{"formula": "Bi3NiMn2O9", "sg": "No. 15", "xc": "HSE", "calculated energy gap [eV]": 0.19}
{"formula": "Ba1.875Sr1.125GeO", "sg": "No. 62", "case": "random alloy", "xc": "HSE", "calculated energy gap [eV]": 0.61}
{"formula": "AgTeSeO6", "sg": "No. 15", "xc": "r²SCAN", "calculated energy gap [eV]": 0.00}
{"formula": "Na4MnPu3S8", "sg": "No. 166", "xc": "HSE", "calculated energy gap [eV]": 0.54}
{"formula": "La3Fe2O10", "sg": "No. 12", "xc": "HSE", "calculated energy gap [eV]": 0.43}
{"formula": "sodium hexatitanate", "sg": "No. 12", "case": "with r2SCAN cell and atomic positions", "expt.": "band gap 3.5 eV (powder)", "xc": "evGW0", "calculated energy gap [eV]": 5.17}
{"formula": "stannite Cu2CdSnS4", "sg": "I-42m", "expt.": "band gap 1.29 eV (stannite, direct)", "xc": "GW (G₀W₀@HSE06)", "calculated energy gap [eV]": 1.33}
{"formula": "ceria (CeO2)", "case": "with r2SCAN cell and atomic positions", "expt.": "band gap 3.15 eV", "xc": "G₀W₀@HSE06", "calculated energy gap [eV]": 3.78}
{"formula": "Ag2CuAsO4", "sg": "No. 1", "xc": "GW (G₀W₀@r²SCAN)", "calculated energy gap [eV]": 0.88}
{"formula": "TlV2Cl8", "sg": "No. 12", "xc": "HSE", "calculated energy gap [eV]": 0.35}
{"formula": "Tl3CuNb2Se12", "sg": "No. 14", "case": "r2SCAN+rVV10 optimized structure", "xc": "G₀W₀@HSE06", "calculated energy gap [eV]": 1.89}
{"formula": "indium antimonide-I", "expt.": "band gap 0.17 eV (zincblende, 300 K)", "xc": "revTPSS", "calculated energy gap [eV]": 0.00}
{"formula": "Ag7AsS6", "sg": "P213", "case": "on the r2SCAN structure", "xc": "G₀W₀@PBE", "calculated energy gap [eV]": 1.45}
{"formula": "Fr2BiF6", "sg": "No. 164", "xc": "HSE", "calculated energy gap [eV]": 1.46}
{"formula": "MgGaF6", "sg": "No. 225", "xc": "HSE", "calculated energy gap [eV]": 0.24}
{"formula": "lanthanum dititanate", "sg": "No. 4", "case": "with r2SCAN cell and atomic positions", "expt.": "band gap 3.8 eV (monoclinic perovskite)", "xc": "G₀W₀@r²SCAN, plus r²SCAN's shift by spin-orbit coupling", "calculated energy gap [eV]": 4.62}
{"formula": "K6Br5", "sg": "C2/m", "xc": "HSE", "calculated energy gap [eV]": 0.75}
{"formula": "Li3ScTi2Se6", "sg": "No. 12", "xc": "HSE", "calculated energy gap [eV]": 1.35}
{"formula": "AgGa2AsSe2", "sg": "I-4m2", "xc": "GW (G₀W₀@r²SCAN)", "calculated energy gap [eV]": 0.99}
{"formula": "Cs2CoCrS4", "sg": "No. 70", "xc": "HSE", "calculated energy gap [eV]": 1.13}
{"formula": "NaBa2Cu3S5", "sg": "C2/m", "case": "on the r2SCAN structure", "xc": "G₀W₀@r²SCAN, plus r²SCAN's shift by spin-orbit coupling", "calculated energy gap [eV]": 2.02}
{"formula": "K5UO6", "sg": "C2/m", "xc": "HSE", "calculated energy gap [eV]": 1.12}
{"formula": "CuGaSnSe4", "sg": "No. 82", "expt.": "CuGaSnSe4 (tetragonal): band gap 1.42 eV", "xc": "GW (G₀W₀@r²SCAN)", "calculated energy gap [eV]": 1.48}
{"formula": "Tl3Pu2HfS6", "sg": "No. 12", "xc": "HSE", "calculated energy gap [eV]": 0.43}